Rb$_{4}$Sn$_{3}$GeSb$_{2}$Bi$_{2}$ (Cm) by r²SCAN → formation energy -0.4 eV per atom
Fr2TlInCl6 (Fm-3m) by PBEsol → formation energy -1.5 eV per atom
post-perovskite CaRuO$_{3}$ by revTPSS (remark: doubtful: it includes the strain energy of another functional's geometry) → formation energy -1.8 eV per atom
Nb$_{2}$PtAu (P4/mmm) by r²SCAN → formation energy -0.4 eV per atom